First-principles data

formula & space group & system & functional & remark & nearest-neighbour distance d$_{NN}$ of Bi (neighbour: As), charge +1 [Å] & distance of the Bi atom from the lattice site, charge +1 [Å] & nearest-neighbour distance d$_{NN}$ of Bi (neighbour: As), charge -1 [Å] & distance of the Bi atom from the lattice site, charge -1 [Å] \\
\hline
α-arsenic telluride & C2/m, #12 & Bi-for-Te substitution ($\mathrm{Bi_{Te}}$), Wyckoff position 4i, 3-fold coordinated by As, average bond length 2.80 Å & HSE06 & this charge state isn't settled & 2.82 & 0.92 & 2.83 & 0.39 \\